Computed values

According to optB86b-vdW on r²SCAN geometries, Zr migration by the vacancy mechanism in Ni2Al3 (space group P-3m1) (on Ni's site, paired with a vacancy of Ni) (remark: not checked against measurements; a lower resting form in this method isn't counted; the host rearranges differently round the pair and the lone vacancy; in the lowest pair an atom of Al has filled the Ni vacancy and left its own site empty) has a vacancy–solute binding energy, positive for attraction of 0.36 eV.
According to PBEsol on r²SCAN geometries, tin diffusion via vacancies in cubic RuSi (ruthenium monosilicide) (space group Pm-3m, cubic) (occupying the Si lattice site, associated with a missing Si atom) (remark: not checked against measurements) has a vacancy–solute binding energy, positive for attraction of 0.35 eV.
According to optB86b-vdW on r²SCAN geometries, silver diffusion via vacancies in orthorhombic TiSi (titanium monosilicide) (space group Pnma, orthorhombic) (substituting for Si, with an Si vacancy partner, cell setting b < c < a) (remark: not checked against measurements) has a vacancy–solute binding energy, positive for attraction of 0.05 eV.
According to RPBE on r²SCAN geometries, palladium diffusion via vacancies in cubic AlOs (space group Pm-3m, cubic) (occupying the Os lattice site, associated with a missing Os atom) (remark: not checked against measurements) has a vacancy–solute binding energy, positive for attraction of 0.21 eV.